Simulation summary

[LDA] GeSi2O6 (C222), in the unit cell of SnSi2O6: mean nearest-neighbour (NN) spacing = 1.657 Å, mean bond length between the Ge site and its 4 nearest neighbours = 1.762 Å
[optB88-vdW] CoPd2Ni (Cm): calculated VBM–CBM gap = 0.00 eV